Simulation summary

Formula; System; Theory; Remark; Result
Rh/Rh via interface, fcc (111) on both sides, with 12.4 Si atoms/nm² at the interface; listed from the bottom up, close-packed rows parallel, the two leads twinned; r²SCAN; "this method missed its lab check; an idealized interface; it has moments that may be an artifact; a lower structure may exist"; work of separation (at the weakest cut) 3.60 J/m²
Σ5 (430)/(100)[001] asymmetric tilt grain boundary in fluorite CoSi2; -; r²SCAN; "not checked against measurements; may include another fault beside the boundary; a lower structure may exist"; work of separation 3.20 J/m²
(021) twin boundary in TiSi₂ with the C54 structure; with a the shortest axis and c the longest; PBEsol; not checked against measurements; work of separation 3.08 J/m²
the Σ55 (9-52)[11-2] symmetric tilt grain boundary in fcc Cu; -; RPBE; "not checked against measurements; may depend on the cell's size"; work of separation 2.07 J/m²